Q: What does r2SCAN+rVV10 give for AlLiCs2AsP in C2/m, monoclinic?
A: The formation energy from the elements is -0.79 eV/atom.

Task: estimate the r2SCAN meta-GGA result for Pt2Re in P-3m1, trigonal.
Answer: formation energy from the elements -0.06 eV/atom

Task: estimate the r2SCAN meta-GGA result for Cs2HgRuC6N6 in Fm-3m, cubic.
Answer: formation energy from the elements -0.06 eV/atom

Task: estimate the HSE06 hybrid DFT result for SiTe3O8 in Ia-3, cubic.
Answer: formation energy from the elements -1.33 eV/atom

Task: estimate the r2SCAN meta-GGA result for Ru4Ti8Cu9Ca2O36 in Immm, orthorhombic.
Answer: formation energy from the elements -2.07 eV/atom

Q: What does r2SCAN+rVV10 give for CuBa2H5 in Ama2, orthorhombic?
A: The formation energy from the elements is -0.53 eV/atom.

Q: What does r2SCAN+rVV10 give for MoRe2As7 in I4/mmm (no spin)?
A: The formation energy from the elements is -0.22 eV/atom.

Task: estimate the r2SCAN meta-GGA result for GaNiLa in P4/nmm, tetragonal.
Answer: formation energy from the elements -0.55 eV/atom

Task: estimate the HSE06 hybrid DFT result for IrAlO4 in Cmmm, orthorhombic.
Answer: formation energy from the elements -1.66 eV/atom

Experimentally, PtS2 (P-3m1) has a formation enthalpy of -108.8 kJ/mol, or -0.3759 eV/atom.
Q: What does HSE06+D3 give for PtS2 in P-3m1?
A: The formation energy from the elements is -0.42 eV/atom.

Q: What does r2SCAN+rVV10 give for mercury(II) metavanadate in C2/m, monoclinic?
A: The formation energy from the elements is -2.09 eV/atom.

Q: What does r2SCAN meta-GGA give for Sn4Nb6Hf4CaC8 in P2/m, monoclinic?
A: The formation energy from the elements is -0.70 eV/atom.

Task: estimate the r2SCAN+rVV10 result for Ag3SF in P1, triclinic.
Answer: formation energy from the elements -0.57 eV/atom

Task: estimate the r2SCAN meta-GGA result for BeSrGe in P6_3/mmc, hexagonal.
Answer: formation energy from the elements -0.45 eV/atom

Task: estimate the HSE06 hybrid DFT result for lanthanum rhodate in Pbcm, orthorhombic.
Answer: formation energy from the elements -2.29 eV/atom

Q: What does r2SCAN meta-GGA give for Ru2VSc in P4/mmm, tetragonal?
A: The formation energy from the elements is -0.47 eV/atom.

Measurements on SrO2 (I4/mmm) find a formation enthalpy of -153.6 kcal/mol, or -2.22 eV/atom (298 K).
Q: What does HSE06 hybrid DFT give for SrO2 in I4/mmm?
A: The formation energy from the elements is -1.90 eV/atom.

Task: estimate the r2SCAN meta-GGA result for ordered Ga0.5Al0.5Sb in I-42d, tetragonal.
Answer: formation energy from the elements -0.25 eV/atom

Q: What does r2SCAN meta-GGA give for Zr2NS in P6_3/mmc, hexagonal?
A: The formation energy from the elements is -1.83 eV/atom.

Q: What does r2SCAN meta-GGA give for Cr7Se12 in C2/m, monoclinic?
A: The formation energy from the elements is -0.74 eV/atom.

Task: estimate the r2SCAN meta-GGA result for OsFeO4 in C2/m, monoclinic.
Answer: formation energy from the elements -1.35 eV/atom

Task: estimate the r2SCAN+U result for nickel tellurite in P6_3, hexagonal.
Answer: formation energy from the elements -1.19 eV/atom

Task: estimate the r2SCAN+rVV10 result for Mo3NbO11 in P2_1/m, monoclinic.
Answer: formation energy from the elements -2.26 eV/atom

Task: estimate the r2SCAN+rVV10 result for GaSr4NaAs2Te3 in Cccm, orthorhombic.
Answer: formation energy from the elements -1.47 eV/atom

Q: What does r2SCAN meta-GGA give for Hf4AlC3 in P63/mmc?
A: The formation energy from the elements is -0.95 eV/atom.

Task: estimate the r2SCAN+rVV10 result for PtPdLa3KTe3 in P-3m1, trigonal.
Answer: formation energy from the elements -1.47 eV/atom

Q: What does r2SCAN meta-GGA give for Ni2LaP2 in I4/mmm, tetragonal?
A: The formation energy from the elements is -1.05 eV/atom.

Q: What does r2SCAN meta-GGA give for ZnRhLiSi in F-43m, cubic?
A: The formation energy from the elements is -0.49 eV/atom.

Q: What does r2SCAN meta-GGA give for Nb3HfN6 in P2_1/m, monoclinic?
A: The formation energy from the elements is -1.24 eV/atom.

Q: What does r2SCAN meta-GGA give for platinum digermanide in Pnnm, orthorhombic?
A: The formation energy from the elements is -0.32 eV/atom.

Task: estimate the r2SCAN meta-GGA result for BiKSi2O4 in P-3m1, trigonal.
Answer: formation energy from the elements -2.33 eV/atom

Q: What does r2SCAN meta-GGA give for Os3Ti2Si in P6_3/mmc, hexagonal?
A: The formation energy from the elements is -0.40 eV/atom.